Computed values

| formula | symmetry | functional | calculated band gap [eV] |
|---|---|---|---|
| LaYAl2O6 | I-42m | DFT (PBEsol) | 3.6 |
| tetragonal scheelite NaO4I | - | GW (G₀W₀@PBE) | 4.3 |